First-principles data

MACE-MPA-0+D3(BJ) (machine-learned potential) run on IrBaSbO6 [P312, No. 149], neutral v_O center, 27-atom host supercell, chemical potentials taken from the elemental phases finished: E_f = 3.25 eV
DFT-r2SCAN run on Nb8V2Mo [C2/m], (100) surface, 7.5 Å film finished: surface energy σ = 2.66 J/m^2